When Cu2Ga2Ni5 (C2/m, no. 12) is calculated with r2SCAN, the imaginary part of the interband dielectric function at 3 eV is 10 and the imaginary part of the interband dielectric function at 5 eV is 8.1.